First-principles data

1. ordered Cd0.5Zn0.5S (11-20) (R3m, no. 160), film 6.0 angstroms in thickness: PBE+D3(BJ) electron affinity 3.94 eV
2. ZrPtS2Se2 (Pm, no. 6), atomically thin sheet, 2-layer-thick film: optB88-vdW (remark: doubtful) electron affinity 4.96 eV
3. CdHgSSe (11-20) (P3m1, no. 156), film 6.3 angstroms in thickness: LDA electron affinity 4.52 eV
4. alpha-mercury diiodide (P4_2/nmc, no. 137), atomically thin sheet, 2-layer-thick film: LDA electron affinity 4.80 eV
5. BaCa2F6 (P-3m1), (10-10) surface, 3.5 Å film: PBEsol electron affinity 1.96 eV
6. chalcopyrite CdSnAs2 (I-42d), (110) surface, 4.3 Å film: PBEsol electron affinity 4.23 eV [expt.: CdSnAs2 (I-42d): electron affinity 4.9 eV]
7. Ge5Si (1 0 0) (I-4m2, no. 119), d_slab = 8.1 Å, hydrogen termination: PBE0@PBE electron affinity 2.85 eV
8. AlAs, (110) film, about 14 Å thick, with Sb for the outermost As: PBEsol electron affinity 4.53 eV
9. zirconium oxide (1 0 0) (P4_2/nmc, no. 137), film 9.0 angstroms in thickness: PBE electron affinity 2.15 eV [expt.: ZrO2 (phase not stated): electron affinity 2.5 eV]
10. SnSb2Te4, atomically thin sheet: TPSS electron affinity 4.26 eV
11. cubic cadmium(II) sulfide (1 1 0) (F-43m, no. 216), film 6.2 angstroms in thickness: SCAN electron affinity 4.03 eV [expt.: CdS (P63mc): electron affinity 432 kJ/mol (300 K)]
12. MoAsF (R3m, no. 160), atomically thin sheet, 2-layer-thick film: PBE+D3(BJ) (remark: doubtful) electron affinity 5.10 eV
13. CsRbGa2S4 (1 0 0) (C2, no. 5), film 17.7 angstroms in thickness: HSE06@PBE electron affinity 2.20 eV
14. Li3Al2GaO6 (0 1 0) (C2/m, no. 12), film 8.5 angstroms in thickness: PBE electron affinity 2.55 eV
15. Ge2AsP (Cm), sheet, 2 layers: r2SCAN+D3(BJ) (remark: doubtful) electron affinity 4.05 eV
16. silicon(IV) oxide (1 0 0) (I4_1/amd, no. 141), film 3.5 angstroms in thickness: LDA electron affinity 3.34 eV [expt.: SiO2 (phase not stated): electron affinity 0.9 eV]
17. berndtite (stannic sulfide) (P-3m1, no. 164), atomically thin sheet, 2-layer-thick film: LDA electron affinity 5.48 eV [expt.: SnS2 (P-3m1): electron affinity 4.24 eV]
18. cubic titanium disulphide (0 0 1) (Fd-3m, no. 227), film 9.8 angstroms in thickness: HSE06 electron affinity 5.50 eV
19. Pt2SSe3 (Cm), sheet, 1 layer: r2SCAN+rVV10 (remark: doubtful) electron affinity 4.62 eV
20. Mg2ZnO3 (Immm), (010) surface, 8.6 Å film: HSE06 electron affinity 2.01 eV
21. FeSi, (001) film, about 9 Å thick, with Pd for the outermost Fe: r2SCAN+rVV10 (remark: doubtful) electron affinity 4.55 eV
22. CsScF4 (1 0 0) (I-4m2, no. 119), film 8.1 angstroms in thickness: PBE electron affinity 1.66 eV
23. BiSb3Se2Te4, neutral Se vacancy (next to 2 Bi and 4 Sb) in a sheet, 20-atom cell: PBEsol electron affinity 4.14 eV
24. lanthanum yttriate (11-20) (P3m1, no. 156), film 5.7 angstroms in thickness: PBE electron affinity 1.41 eV